Computed values

SevenNet-l3i5 (machine-learned potential) gives Pt2Ru3 (space group I4/mmm, no. 139) (-0.8% biaxial strain in the (001) plane) a mean atomic volume of 14.7 Å^3/atom. r²SCAN+D3(BJ) gives ordered Sb2Se0.5Te2.5 (space group P1, no. 1) (+1% biaxial strain in the (010) plane) a mean atomic volume of 32.2 Å^3/atom. HSE06@PBE gives Ge5Si (space group Imm2) a calculated energy gap of 0.92 eV. PBE predicts that SnGe3HfSiAs8 (space group Pm, no. 6) has a mean atomic volume of 27.1 Å^3/atom. PBE predicts that TiNbN2 (space group P4/mmm, no. 123) has a D(E) averaged from about 0.2 eV below to about 0.2 eV above EF of 0.498 states/eV per atom. PBEsol predicts that GaAl2As3 (space group Imm2, no. 44) (at 1.5 GPa) has a calculated smallest direct gap of 1.506 eV. PBEsol gives Pd3Ag3Sn2 (space group Pm) a mean atomic volume of 18.0 Å^3/atom. HSE06@PBE gives 10H-SiC (space group P3m1) (+2.4% uniaxial strain along [1-100]) a calculated smallest direct gap of 4.070 eV. In the lab, unstrained SiC (cubic, F-43m) shows a smallest direct gap of 6.0 eV (300 K). PW91 predicts that Cu7Zn (space group P2/m, no. 10) (-0.8% biaxial strain in the (001) plane) (remark: doubtful: it includes the strain energy of another functional's geometry) has a strain energy of 0.696 meV/atom. SevenNet-0 (machine-learned potential) gives β′-NbRu (-0.5% uniaxial strain along [110]) (remark: without LO-TO splitting) a highest Γ-point phonon frequency of 54 cm-1. PBEsol predicts that Rb12IClBr10 (space group C2/m, no. 12) (at 1.5 GPa) has a mean atomic volume of 31.7 Å^3/atom. PBE gives seifertite (SiO2) (space group Pbcn, no. 60) an E_form of -2.56 eV atom⁻¹. Experimentally, SiO2 (trigonal, P3121) has a formation enthalpy of -910.86 kJ/mol, or -3.1468 eV/atom (298 K).